Computed values

We ran HSEsol on cubic PbTiO<sub>3</sub> (space group Pm-3m) (starting from the Pm-3m structure) (remark: doubtful: it includes the strain energy of another functional's geometry) and found that its relative energy E<sub>rel</sub> (reference: P4mm structure) is 22.77 meV/atom.
When rhombohedral BaTiO3 (space group R3m) is calculated with GGA-PBEsol, the relative energy E<sub>rel</sub> (reference: P4mm structure) is -1.34 meV/atom.